diplatinum silicide in P31m, trigonal, iron on the silicon site (Fe(Si)) (9-fold site), 1 out of 9 by HSE06 => substitution energy 1.96 eV
GaAlAs2 in P-3m1, Zn substituting for Ga, 1 in 9 by PBEsol => substitution energy 0.21 eV
MgV2Ga4 in I4/mmm, Mo substituting for V, 1 in 8 by PBEsol (remark: doubtful: the cells may be in different spin or electronic states, so their differences needn't come from the stated change) => substitution energy 0.16 eV
NbMo3Se7Te in P1, Sc substituting for Mo (next to 5 Se and 1 Te), 1 in 6 by rev-vdW-DF2 (remark: doubtful: it includes the strain energy of another functional's geometry) => substitution energy -0.69 eV
In5GaAs4Sb2 in P3m1, trigonal, germanium on the arsenic site (Ge(As)) (site 1 of 4), 1 out of 12 by LDA (remark: doubtful: it includes the strain energy of another functional's geometry) => substitution energy 0.96 eV
LaNiGa3 in I4mm, tetragonal, yttrium on the lanthanum site (Y(La)), 1 out of 5 by r2SCAN+SOC (remark: doubtful: it includes the strain energy of another functional's geometry) => substitution energy 0.20 eV
Ga7As5Sb2 in Cm, Te substituting for Sb (site 1 of 2), 1 in 6 by r2SCAN+SOC (remark: doubtful: it includes the strain energy of another functional's geometry) => substitution energy 0.38 eV
Sc5SbTe4 in I4/m, Se substituting for Te, 1 in 12 by BEEF-vdW (remark: doubtful: it includes the strain energy of another functional's geometry) => substitution energy -1.02 eV
Ta4FeP in P4/mcc, Pt substituting for Fe, 1 in 4 by PET-OMat-S (machine-learned potential) => substitution energy -0.58 eV
SrCa3Rh in R-3m, rhombohedral, cadmium on the calcium site (Cd(Ca)), 1 out of 21 by r2SCAN+D3(BJ)-ATM (remark: doubtful: it includes the strain energy of another functional's geometry) => substitution energy 0.16 eV
HfOsP in P31m, trigonal, sulfur on the phosphorus site (S(P)) (next to 6 Hf and 3 Os), 1 out of 9 by SCAN+rVV10 (remark: doubtful: it includes the strain energy of another functional's geometry) => substitution energy 1.15 eV
cubic titanium(IV) sulfide in Fd-3m, cubic, lutetium on the titanium site (Lu(Ti)), 1 out of 16 by PBEsol => substitution energy -0.09 eV
LaYIn6 in P4/mmm, Al substituting for In (next to 8 In, 2 La and 2 Y), 1 in 24 by r2SCAN => substitution energy 0.44 eV
MgCu2SiSe4 in Pmn2_1, orthorhombic, antimony on the silicon site (Sb(Si)), 1 out of 4 by PBEsol (remark: doubtful) => substitution energy 1.65 eV
BaPtBi in P-6m2, hexagonal, potassium on the barium site (K(Ba)), 1 out of 8 by r2SCAN+SOC (remark: doubtful: it includes the strain energy of another functional's geometry) => substitution energy 1.82 eV
Rb2TiF5 in P4/mmm, tetragonal, ruthenium on the titanium site (Ru(Ti)), 1 out of 4 by PBEsol => substitution energy 6.36 eV